Simulation summary

GeO2 (space group P6_322, #182)
functional: MACE-MPA-0 (machine-learned potential)
highest zone-centre vibration of the computed cell: 993.4 cm⁻¹

BaPbHfZrO6 (space group Pmmm, #47)
functional: MACE-MPA-0 (machine-learned potential)
highest zone-centre vibration of the computed cell: 746.8 cm⁻¹

lead zirconium ruthenium oxide (Pb2ZrRuO6) (space group I4/m, #87)
functional: MACE-MPA-0 (machine-learned potential)
highest zone-centre vibration of the computed cell: 713.0 cm⁻¹

In4AsP3 (space group Amm2, #38)
functional: PET-OMat-S+D3(BJ) (machine-learned potential)
highest zone-centre vibration of the computed cell: 316.9 cm⁻¹